Simulation summary

SiCl2(CH3)2 on Ni(111) by detailed balance with unit sticking on r²SCAN+rVV10//rev-vdW-DF2 (remark: the same calculation in rev-vdW-DF2 missed its lab check on binding energies) -> log10 k_des(200 °C) in s⁻¹ 9.6, log10 k_des(300 °C) in s⁻¹ 10.7, log10 k_des(400 °C) in s⁻¹ 11.4
InGaZnO4 (amorphous, quench rate = 270 K/ps), O atom (bonded to 1 In and 2 Ga at 1.82 to 2.15 Å), pristine structure from quench run 8 by r²SCAN with semicore states (remark: such values missed their lab check; a learned potential made the glass) -> ¹⁷O quadrupolar coupling constant C_Q 4.63 MHz
Cu(111) (clean surface), reaction Mo(MeCp)(CO)2(NO) → O* + C8H7MoNO2* (Mo(MeCp)(CO)2(NO) = dicarbonyl(methylcyclopentadienyl)(nitrosyl)molybdenum), supercell area of 0.88 nm² by optB88-vdW//r²SCAN+rVV10 (remark: not checked against measurements) -> reaction energy with the products still adsorbed and the surface annealed, referenced to the separated reactants -1.67 eV
thermal ALD of Mo on Mo(110) from Mo(PhEt)2, then O2, then H2, doses: 10 Pa for 2 s then 100 Pa for 10 s then 100 Pa for 10 s, with 5 s purges, PhEt: ethylbenzene by a mean-field microkinetic model on r²SCAN+rVV10//rev-vdW-DF2 (worse than guessing on published processes) (remark: this model missed its lab check; the model has no sink for the precursor's carbon, so any that stays limits growth; saturation is unsure, as dense layers rebuild the surface) -> lower limit of the ALD temperature window (scanned from 50 to 400 °C) 400 °C
hydroxylated α-Al2O3(0001), with 15.3 bridging OH per nm², band of the symmetric C-H stretch of CH3 bonded to Si (3 modes per cell) at the reacting site after the step O-H* + SiMe3Cl → O-SiMe3* + HCl, 1.4 nm² cell by HSE06-D3(BJ) (remark: such values missed their lab check in r2SCAN+rVV10; the product may have lower forms) -> intensity-weighted band centre (harmonic) 3034 cm⁻¹
non-crystalline HfO2 carrying 6.7 OH per nm² of surface, C atom (bonded to 3 H and C) of intact adsorbed EtI, adsorbate coverage of 0.84 per nm² by r²SCAN ΔSCF on r²SCAN+rVV10 geometries (remark: its lab check passed, but had no case like this; one small patch, and a learned potential made the glass) -> C 1s binding energy (referenced to the vacuum level of the adsorbate-free surface, calibrated to one measured line) 289.90 eV
uncharged aqueous species [Ca(HPO4)(H2O)7], dodecahedral, singlet, ligand bound by 1 phosphoryl O, protonated at phosphoryl O; ligand, in any protonation state: phosphate by B3LYP-D4/C-PCM with no outer waters -> bond length from Ca to the ligand's phosphoryl O 2.406 Å, distance from Ca to the nearest coordinated water oxygen 2.429 Å, maximum Ca–O(water) bond length 2.602 Å
asymmetric 48.9° grain boundary (1 -4 0)/(-10 -2 7) (Σ51) in CsCl-type RuAl by LAK + Landauer transport (remark: the same calculation in r2SCAN missed its lab check on pure metals' clean boundaries; without spin, though a magnetic state lies lower) -> area-normalized resistance 1.86 fΩ m², mean electron reflectance with the (1 -4 0) grain as the incident side 70.2 %, mean electron reflectance with the (-10 -2 7) grain as the incident side 71.9 %, ballistic Landauer conductance per unit area 0.3819 ×10¹⁵ S/m²
methyl-functionalized amorphous SiO2 (model of SiOCH) with 2.8 Si-CH3/nm² and 1.4 OH/nm², reaction PH3 → PH2* + H* (with the H going to the surface's O, opening one of the surface's Si-O bonds), supercell area of 1.45 nm² by rev-vdW-DF2//r²SCAN+rVV10 (remark: not checked against measurements; one patch of a glass that a learned potential made; the slab may have a lower form) -> ΔE, separated reactants → adsorbed products 1.45 eV
amorphous InGaZnO_x (In/Ga/Zn molar ratio 5/1/6), In atom (bonded to 5 O; 3.91 Å from the defect) at an O vacancy holding one H (charge +1; as H on metal; the missing O was bonded to 2 In and 2 Zn; nearest metals Zn at 2.2 Å, In at 2.2 Å, Zn at 2.6 Å, Zn at 2.6 Å and In at 2.7 Å) by HSE06 on r²SCAN geometries (remark: such values missed their lab check, which had only other elements; a learned potential made the glass) -> ¹¹⁵In NQCC (C_Q) 207 MHz
aqueous-phase conversion of [Si(C2H3O2)(OH)4]⁻ to [Si(C2H3O2)2(OH)3]⁻ by C2H4O2 with release of H2O, ligand, in any protonation state: acetate by DLPNO-CCSD(T)/CBS//B3LYP-D4 plus ωB97M-V/SMD solvation with no outer waters (remark: not checked against measurements, and ωB97M-V/SMD's mean absolute error on binding constants is 8.1 log units) -> log K_eq at 25 °C 1.2
perovskite-type NdGaO3, equilibrium Pnma lattice, pseudocubic axes a, b, c from shortest to longest by LDA (remark: not checked against measurements) -> mean angle subtended at a shared anion by adjacent octahedral cations 153.3 deg, maximum deviation of the cell angles from 90° 1.1 deg
single gas-phase pair of neutral Zn and Cd atoms, lowest-energy electronic state found by scalar-relativistic r²SCAN -> energy of the next electron configuration found above the lowest at 0.45 Å separation 0.29 eV, energy of the next electron configuration found above the lowest at 0.9 Å separation 0.83 eV, energy of the next electron configuration found above the lowest at 1.1 Å separation 0.15 eV, energy of the next electron configuration found above the lowest at 1.2 Å separation 0.41 eV, energy of the next electron configuration found above the lowest at 1.3 Å separation 0.45 eV, energy of the next electron configuration found above the lowest at 1.4 Å separation 0.14 eV
HZO (space group P21), Gd on the Zr site, ordered alloy, elemental reference states for all atomic chemical potentials by rev-vdW-DF2 with HSE06 band edges (remark: the guest's 4f shell is frozen; not checked against measurements) -> formation energy with the Fermi level at midgap 0.85 eV, ground-state defect charge for E_F − E_V = E_g/2 -1 e
zinc oxide (space group P63mc), Mg substituting for Zn at a prismatic stacking fault (PSF) on (11-20), fault vector 1/2[1-101], defect charge q = 0 by r²SCAN -> net atomic charge of Mg from Bader analysis, site nearest the fault plane 1.74 e, d_min(Mg–X) at the site nearest the fault plane, X = any neighboring atom 1.943 Å, net atomic charge of Mg from Bader analysis, far from the fault 1.74 e, nearest-neighbor distance of Mg far from the fault 1.961 Å, ΔV_rel at a site remote from the fault plane 0.0 Å3
interstitial H at the coincidence interface of B20 CoSi(001) with TiN(001), one solute atom per 0.77 nm², matched at 4:9 surface cells, rotated by 0°, TiN strained by -2.4% and -2.4% by PBEsol (remark: the same calculation in r2SCAN missed its lab check; an idealized interface, with no sites tried inside the TiN; the interface was relaxed in a higher electronic state) -> effect of solute on work of separation, per solute atom, Rice-Wang (positive = cohesion-enhancing, negative = embrittling), TiN-side fracture surface carrying the solute 0.36 eV